Calculated properties

| crystal | symmetry | theory | remark | heat of formation [eV atom⁻¹] | experimental value |
|---|---|---|---|---|---|
| Hf3Ga | Pm-3n | LDA | - | -0.25 | - |
| CaSrNF | #160 | HSE06 | - | -1.90 | - |
| Ca2GaNbO6 | #87 | LDA | - | -3.11 | - |
| tetragonal YNbO4 | #88 | r2SCAN | - | -3.47 | - |
| MgZr2Al | #123 | HSE06 | doubtful: it includes the strain energy of another functional's geometry | -0.25 | - |
| RuNiGaMg | Pmmm | optB86b-vdW | - | -0.27 | - |
| Cs3NaSe | #221 | r2SCAN | - | -0.69 | - |
| TaNb6Ag | #200 | HSE06 | - | 0.11 | - |
| Au3InSb2 | #139 | SevenNet-l3i5 (machine-learned potential) | - | -0.10 | - |
| GaPO4 | #82 | PBEsol | - | -2.19 | GaPO4 (trigonal, P3121): formation enthalpy -1413 kJ/mol |
| MgAg2Cu | #139 | PET-OMAD-S (machine-learned potential) | - | -0.09 | - |
| LiHfNO | #59 | SCAN+rVV10 | - | -2.50 | - |
| Ba2Ir2Zn | Immm | r2SCAN | - | -0.26 | - |
| NbMoSe3Te | #156 | r2SCAN+D3(BJ) | - | -0.74 | - |
| Sr4CaS5 | I4/mmm | SevenNet-l3i5+D3(BJ) (machine-learned potential) | - | -2.30 | - |
| ScIn3Se6 | #160 | mBEEF | doubtful: it includes the strain energy of another functional's geometry | -0.80 | - |
| Sc3In3HfSe8 | #166 | PBEsol | - | -1.22 | - |
| ScAu4Zn3 | P4/mmm | N12 | - | -0.36 | - |
| HfZrNb2Ge2 | #107 | PET-MAD-S 1.6 (machine-learned potential) | - | -0.72 | - |
| HgCdSTe | P3m1 | PET-OMAD-S (machine-learned potential) | - | -0.31 | - |
| LiVOsSi | F-43m | RPA@r2SCAN | - | -0.43 | - |
| AuSn2In | P4/mmm | r2SCAN | - | 0.13 | - |
| Ca3Ir2Au | #123 | MACE-MPA-0 (machine-learned potential) | - | -0.33 | - |
| PbLa2TiO6 | #148 | r2SCAN | - | -3.04 | - |
| ZrTa2Al4 | #139 | PBEsol | - | -0.36 | - |
| Zr2TiPt3GeSi2 | #44 | PBEsol | - | -1.01 | - |
| CaCoRuGe2 | #119 | HSE06 | - | -0.42 | - |
| VInO2 | #166 | r2SCAN | doubtful: the cells may be in different spin or electronic states, so their differences needn't come from the stated change | -1.99 | - |
| CdGa2Se4 | #111 | PET-OMat-S (machine-learned potential) | - | -0.60 | - |
| Cu2SnBr6 | #148 | rVV10 | - | -0.73 | - |
| HfZrCS | #187 | LDA | - | -1.56 | - |
| K2PbBiSb | Ima2 | PET-MAD-S 1.6 (machine-learned potential) | - | -0.37 | - |